Computed values

HSE06 run on Ag1 As1 S4 Sr1 (space group I-4, #82), on the lattice of BaAgAsS4 finished: calculated minimum direct band gap = 3.072 eV